DFT results

With PBEsol on HSE06 geometries, we obtain for a complex of a nitrogen substitutional on oxygen and a tantalum substitutional on hafnium (NO–TaHf) in baddeleyite-type HfO₂ (charge +1, spin 1/2, on the O site with 3 Hf at a mean 2.08 Å, about C1 symmetry, nucleus: Hf with 6 O at 2.05 to 2.24 Å and 1 N at 2.16 Å, 2.16 Å from the atom with the most spin) (remark: this charge is never the stable one) a net spin on the atom (in its Voronoi cell) of 0.003 electrons.